With r2SCAN+rVV10, we obtain for α-O2Te a magnetic moment per atom of 0.0 μB/atom.
Calculations on cubic Mg3P2 with r²SCAN yield a magnetic moment per atom of 0.0 μB/atom.